Calculated properties

## the reaction SiCl2N(CH3)2* → SiClN(CH3)2* + Cl* on Si-terminated Mo3Si(110)
harmonic transition-state theory on r²SCAN+rVV10//rev-vdW-DF2 results
remark: the same calculation in rev-vdW-DF2 missed its lab check on barriers
log10 kf(200 °C) in s⁻¹: 8.0
log10 kf(300 °C) in s⁻¹: 8.9
log10 kf(400 °C) in s⁻¹: 9.5
base-10 logarithm of the per-site reverse rate constant in s⁻¹ at 300 °C and unit coverages: 9.2

## the reaction H2* → 2 H* on Al/Ni-terminated NiAl(110) precovered with 8.5 Cl per nm², 0.94 nm² cell
harmonic transition-state theory on RPBE//rev-vdW-DF2 results
log10 kf(200 °C) in s⁻¹: -0.1
log10 kf(300 °C) in s⁻¹: 1.6
log10 kf(400 °C) in s⁻¹: 2.7
base-10 logarithm of the per-site reverse rate constant in s⁻¹ at 300 °C and unit coverages: 12.4
log10 of the reactive sticking coefficient at 300 °C, neglecting site blocking by the layer: -10.5